- α-cristobalite SiO2(101) with a single-silanol density of 4.9 nm⁻², band of the antisymmetric deformation of CH3 bonded to Si (6 modes per cell) at the reacting site after the step Hf-O-H* + SiMe3(NMe2) → Hf-O-SiMe3* + HNMe2 (earlier: HfCl4 binds at O-H and loses Cl as HCl, then H2O replaces the grafted group's Cl with OH, releasing HCl (three times)), lateral cell size 1.6 nm²: GGA-PBEsol (remark: not checked against measurements; another conformer than in r2SCAN+rVV10; a dipole slope is far from the other methods'; the product may have lower forms) infrared intensity (per cell, field normal to the surface) 5.0 km/mol
- fluorinated monoclinic HfO2(-111) surface (18.3 F/nm²), C atom (bonded to 3 H and C; C-C 1.53 Å; one of 3 alike) of intact adsorbed Hf(NEtMe)4, at a coverage of 0.76/nm²: HSE06 ΔSCF on r2SCAN+rVV10 geometries (remark: its lab check passed, but had no case like this; the surface is metastable, as it has a lower form; a bond of the surface opens) core-level C 1s binding energy (from the vacuum level of the adsorbate-free surface, calibrated to one measured line) 290.99 eV